Calculated properties

[r2SCAN with half a core hole] InGaZnO4 in a low-density amorphous state at 5.53 g/cm³, O atom (neighbours Zn at 1.86 Å (which has 3 O), In at 2.03 Å (4 O), In at 2.19 Å (6 O); 2.82 Å from the defect) at an O vacancy (charge +2; the missing O was bonded to 2 In and 1 Ga; nearest metals In at 2.4 Å, In at 2.5 Å, Ga at 2.9 Å, Ga at 3.0 Å and Zn at 3.1 Å), convolved with a 1 eV broadening function, energies calibrated on the observed peak of ZnO (remark: such values missed their lab check; a learned potential made the glass): oxygen K-edge photoabsorption onset (defined by σ reaching 0.25 Mb) = 530.53 eV, center of gravity of the O K-edge absorption from 528 to 548 eV = 538.36 eV, oxygen K-edge absorption peak energy (1st of 3 peaks) = 534.9 eV, O K-edge absorption peak energy (2nd of 3 peaks) = 537.0 eV, oxygen K-edge NEXAFS peak position (3rd peak out of 3) = 543.8 eV
[optB88-vdW//rev-vdW-DF2] cleavage of Al(CH3)I2* into AlI2* and CH3* on γ-TiAl(110) terminated by Al (remark: this method puts whole depositions too far uphill): surface reaction energy ΔE, each adsorbate in its own cell = 0.18 eV
[r2SCAN+rVV10] single Rh adatom on clean RuAl(110), no reaction with the surface (remark: this method missed its lab check; the program warned about an electronic state; the slab's magnetism may be an artefact): adsorption energy relative to the isolated gas-phase atom (positive = exothermic) = 4.82 eV
[r2SCAN] CoSi in P213, free-standing 0.88 nm thick (100) film, 16 atomic layers, both faces Co/Si-terminated and cut 0.87 Å above the next Co/Si layer, 300 K, current along the less conductive in-plane <100> axis, by projection on atomic spheres (remark: magnetic here, unlike the bulk, perhaps spuriously; functionals differ widely on its moments): ballistic conductance projected onto layer 13 from the top (Co), normalised to the total = 14.3 %, ballistic conductance projected onto layer 14 from the top (Si), normalised to the total = 2.5 %, ballistic conductance projected onto layer 15 from the top (Si), normalised to the total = 1.2 %, ballistic conductance projected onto layer 16 from the top (Co), normalised to the total = 9.9 %